Computed values

the aqueous conversion of [In(N2H5)(OH)(H2O)4]³⁺ (octahedral, singlet, ligand bound by 1 amine N, protonated at amine N) to [In(N2H4)(H2O)6]³⁺ (pentagonal bipyramidal, singlet, ligand bound by 1 amine N), balanced by liquid water; ligand, in any protonation state: hydrazine / LC-ωPBE-D3(BJ)/SMD//B3LYP-D4 with no outer waters (remark: not checked against measurements) / ΔG⦵ at 25 °C 22.3 kJ/mol
the gas-phase reaction BBr3(NHMe2) → BBr3 + HNMe2 / PBE0-D3(BJ) (remark: this method missed its lab check) / bond strength as the dissociation enthalpy at T = 298 K 144.1 kJ/mol / entropy change of the reaction at 298 K and 1 bar 176 J/(mol K)
gaseous RhCp(C4H6), name: (butadiene)(cyclopentadienyl)rhodium / ωB97X-D3(BJ) / shortest distance from the central rhodium atom to a ligand carbon atom 2.090 Å / longest Rh(center)–C(ligand) distance 2.272 Å / C4H6-Rh-Cp angle 175 degrees
amorphous SiO2 surface bearing 4.1 OH groups per nm², reaction Ru(acac)2(CO)2 → Ru(acac)2(CO)* + CO (Ru(acac)2(CO)2 = bis(acetylacetonato)dicarbonylruthenium) at a full inhibitor layer of acetic acid (bound by AcOH + OH* → C2H3O2* + H2O; 3.4 per nm²), 1.45 nm² cell, gas at 10 Pa / transition-state theory on HSE06-D3(BJ)//r²SCAN+rVV10 (remark: not checked against measurements; an unconfirmed saddle; one patch of a glass that a learned potential made; the slab has a lower form; with estimated vibrations) / base-10 logarithm of the reverse rate coefficient in s⁻¹ at 250 °C 13.0 / lg of the reactive collision probability at the surface at 250 °C -18.1